Computed values

According to DFT-r2SCAN, Mn (space group P4132) has a Mn 3d electron count per atom (filled states) of 5.6 and a Mn 3d-band center vs. E_F (occupied states) of -3.13 eV.
According to r2SCAN+rVV10, K2Ag2CaCl6 (space group C2/m) has an average Bader charge of K of 0.87 e, an average Bader charge of Ag of 0.56 e, an average Bader charge of Ca of 1.59 e and an average Bader charge of Cl of -0.74 e.
At the DFT-r2SCAN level, ordered W0.5Mo0.5Pt2 (space group P4/mmm) shows an average volume per atom of 15.3 Å3/atom.
According to DFT-r2SCAN, CaAgZn2F8 (space group I-4m2) has an average volume per atom of 14.3 Å3/atom.